When HfNb5 (No. 65) is calculated with DFT-r2SCAN, the bulk modulus B_0 is 158 GPa.
When Nd3Ni6Ga2 (Im-3m) is calculated with DFT-r2SCAN, the ΔE_f is -0.43 eV atom⁻¹.
We ran DFT-r2SCAN on Hf8In2C3N3 (No. 164) and found that its interband imaginary permittivity ε″ at 3 eV is 12 and its interband imaginary permittivity ε″ at 5 eV is 7.2.
When W5Ir6Pt (No. 71) is calculated with DFT-r2SCAN, the plasma energy ħω_p is 3.94 eV, the Fermi velocity v_F (rms) is 4.24 ×10⁵ m/s, the ρ_0 × λ is 14.8 ×10⁻¹⁶ Ω m², the smallest principal plasma frequency is 3.10 eV, the maximum plasma frequency is 4.88 eV and the best-axis ρλ is 9.81 ×10⁻¹⁶ Ω m².
We ran r²SCAN+rVV10 shifted to the HSE06 gap on Co(C4H6N8)(N3)2 (No. 2) and found that its RI at 589 nm (vibration direction 39° from b) is 1.54, its refractive index at 589 nm at 21° to the c axis is 1.75 and its principal refractive index at 589 nm (10° from a) is 2.19.
We ran DFT-r2SCAN on Ir2CuZn (C2/m) and found that its bulk modulus B_0 is 247 GPa.
When C7H9CuIN (No. 15) is calculated with r²SCAN+rVV10, the computed band gap is 1.53 eV.
We ran DFT-r2SCAN on Ce2RuZn4 (No. 129) and found that its N_5d(E_F) of Ce in states/(eV·Ce atom) is 0.85, its N_4f(E_F) of Ce in states/(eV·Ce atom) is 0.94, its N_4d(E_F) of Ru in states/(eV·Ru atom) is 0.37 and its N_3d(E_F) of Zn in states/(eV·Zn atom) is 0.015.
When Ag6Ga2Al (P-1) is calculated with DFT-r2SCAN, the N_4d(E_F) of Ag in states/(eV·Ag atom) is 0.048, the N_4s(E_F) of Ga in states/(eV·Ga atom) is 0.098, the N_4p(E_F) of Ga in states/(eV·Ga atom) is 0.36 and the N_3p(E_F) of Al in states/(eV·Al atom) is 0.35.
We ran r²SCAN+rVV10 on NaAgBiCl6 (C2/c) and found that its nearest-neighbour Ag–Cl distance is 2.44 Å, its nearest-neighbour Bi–Cl distance is 2.65 Å and its nearest-neighbour Na–Cl distance is 2.73 Å.
We ran r²SCAN+rVV10 on K2Ca2AsP (P4mm) and found that its atomic volume is 31.8 Å³/atom.
We ran DFT-r2SCAN on Y4MgZn (No. 123) and found that its (ρλ)_max (worst transport axis) is 67.8 ×10⁻¹⁶ Ω m².